{"formula": "hydroxylated wurtzite ZnO(0001) (5.6 bridging OH/nm²)", "case": "Ta atom (in Cl4Ta; bonded to 4 Cl, and to 2 O of the surface) of reacted TaCl5 (split into Cl4Ta (on O and Zn) and Cl (on Zn)), coverage 0.92 per nm²", "xc": "r²SCAN+rVV10", "remark": "the slab has an unscreened polarization field; other products may be lower", "shortest Ta–Cl bond length [Å]": 2.31, "Ta-Cl bond length (max) [Å]": 2.68, "shortest adsorbate–surface Ta–O distance [Å]": 1.81, "maximum bond length r_max(Ta–O_surf) [Å]": 2.04, "z − z(top heavy atom of the adsorbate-free surface) [Å]": 1.9}